Calculated properties

Q: What does sX-LDA give for In1 Sb1 Te2(11-20) surface in R3m (10.7 Å thick)?
A: The ionization potential is 4.37 eV.

Q: What does r2SCAN give for Mg1 S2 Zn1(110) surface in I-42d (5.9 Å thick)?
A: The ionization potential is 6.32 eV.

Q: What does r2SCAN give for a freestanding sheet of Ag2 Se4 W1?
A: The ionization potential is 5.34 eV.

Task: estimate the r2SCAN+D4+SOC result for fluorite-type RaF2(110) surface (11.2 Å thick).
Answer: ionization potential 6.39 eV

Q: What does HSE06+D3 give for a freestanding sheet of As1 I1 Te1 in P21/m (2L)?
A: The ionization potential is 5.79 eV.

Q: What does r2SCAN give for Ge1 Si3(100) surface in Pmmn (9.7 Å film with H-terminated surfaces)?
A: The ionization potential is 4.75 eV.

Q: What does HISS give for Ag1 In1 S3 Ti1(010) surface in Cmcm (22.7 Å thick)?
A: The ionization potential is 4.57 eV.

Q: What does BEEF-vdW give for Al1 In1 Te2(11-20) surface in R3m (4.1 Å thick)?
A: The ionization potential is 5.52 eV.